| crystal | case | functional | remark | lower limit of log10 of the uptake-rate ratio Ru(0001)/ZrO₂ at 150 °C | lower limit of log10 of the uptake-rate ratio Ru(0001)/ZrO₂ at 250 °C | lower limit of log10 of the uptake-rate ratio Ru(0001)/ZrO₂ at 350 °C | upper limit of the log10 uptake-rate ratio Ru(0001)/ZrO₂ at 150 °C | upper limit of the log10 uptake-rate ratio Ru(0001)/ZrO₂ at 250 °C | upper limit of the log10 uptake-rate ratio Ru(0001)/ZrO₂ at 350 °C |
|---|---|---|---|---|---|---|---|---|---|
| bare Ru(0001) vs. hydroxylated monoclinic ZrO₂(1̄11) (4.5 bridging OH nm⁻²) | initial uptake of tricarbonyl(trimethylenemethane)ruthenium after the inhibitor trimethoxy(propyl)silane (100 Pa; a layer with a one-molecule gap in each cell wherever it stays), 10 Pa precursor partial pressure | transition-state theory on rev-vdW-DF2//r2SCAN+rVV10 (no better than guessing on published processes) | this method missed its lab check on sticking probabilities; first steps on ideal surfaces, not a film's selectivity; the limits are for a further step that takes 1 s or no time; this approach missed its lab check on selectivity; uptake on Ru(0001) may be too high; uptake on ZrO2 may be too low | 8.0 | 7.4 | 6.9 | 16.7 | 14.7 | 13.0 |